| compound | symmetry | case | method | result |
|---|---|---|---|---|
| Pt₂GeSi | P2₁/m, No. 11 | (010) slab, 7.4 Å thick film | PBE | density of states within about 0.2 eV of the Fermi level 0.395 states/eV per atom |
| Zn3In2O6 | R3m | neutral O vacancy (site 6 of 6), 33-atom cell | PBEsol | mean outward shift of the defect site's first shell of neighbours -0.071 Å; largest shift of a host atom 0.286 Å |
| RuCuAl₄ | I422, No. 97 | (100) slab, 8.9 Å thick film | LDA | density of states within about 0.2 eV of the Fermi level 0.538 states/eV per atom |
| Nb4WCN4 | P3m1 | F substituting for C, 1 in 4 | r2SCAN | substitution energy -1.09 eV |